crystal; space group; system; theory; remark; net spin moment of the cell [μB]; largest spin moment on one atom [μB]
In6AsSb5; P3m1; neutral Sb-on-In antisite (site 6 of 6), 36-atom cell; GGA-PBEsol; doubtful; 0.445; 0.044
Mg₂ZnSSe₂; I4̄m2, tetragonal; arsenic incorporated on the zinc sublattice, 20% As doping; r2SCAN+D3(BJ); -; 1; 0.332
ordered Ge₁.₅Si₁.₅N₄; P6̄, hexagonal; oxygen incorporated on the nitrogen sublattice (next to 3 Si), 1 of 16 replaced; PBE+D3(BJ); doubtful; 0.256; 0.013
SbSI; Pnma; Sn substituting for Sb, 1 in 8; PBE+D3(BJ); doubtful: the moment doesn't fit the electron count, so bands are partly filled on this k-mesh; 0.666; 0.134
Ge₂SbAlTe₅; P3m1, trigonal; neutral tellurium on the aluminum site, calculated in a cell of 36 atoms; vdW-DF-cx; doubtful; 0.297; 0.052
GeBi₃SbTe₇; P3m1, trigonal; neutral bismuth on the tellurium site (site 2 of 7), calculated in a cell of 36 atoms; GGA-PBEsol; doubtful; 0.003; 0.000
SiO2; C2; Ga substituting for Si (site 1 of 3), 1 in 8; r2SCAN+D3(BJ); -; 1; 0.185
otavite (CdCO₃); R3̄c, rhombohedral; boron incorporated on the carbon sublattice, 25% B doping; SCAN; -; 1; 0.222
CoAl₂O₄ spinel; -; neutral oxygen vacancy, calculated in a cell of 56 atoms; GGA-PBE; -; 0.003; 2.528
CdInAlO₄; Imma, orthorhombic; neutral cadmium on the indium site, calculated in a cell of 28 atoms; PBE+D3; -; 1; 0.102
ordered Cd₀.₅Zn₀.₅O; P3m1, trigonal; manganese incorporated on the zinc sublattice (site 2 of 3), 1 of 9 replaced; PW91; doubtful: the moment doesn't fit the electron count, so bands are partly filled on this k-mesh; 4.875; 4.369
ScInAlN3; P3m1; Pb substituting for In, 1 in 4; GGA-PBE; doubtful: the moment doesn't fit the electron count, so bands are partly filled on this k-mesh; 0.626; 0.125
anhydrite (CaSO₄); Cmcm, orthorhombic; indium incorporated on the calcium sublattice, 1 of 8 replaced; GGA-PBEsol; -; 1; 0.268
HfSi7C8; Pm; neutral C vacancy (site 7 of 8), 32-atom cell; r²SCAN; doubtful: the moment doesn't fit the electron count, so bands are partly filled on this k-mesh; 0.625; 0.034
ordered Li₂S₀.₅Se₀.₅; R3̄m, rhombohedral; arsenic incorporated on the sulfur sublattice, 25% As doping; PBE+D3; -; 1; 0.732
marcasite-type FeSe₂; Pnnm, orthorhombic; neutral iron vacancy, calculated in a cell of 24 atoms; GGA-PBE; doubtful: the moment doesn't fit the electron count, so bands are partly filled on this k-mesh; 1.171; 0.331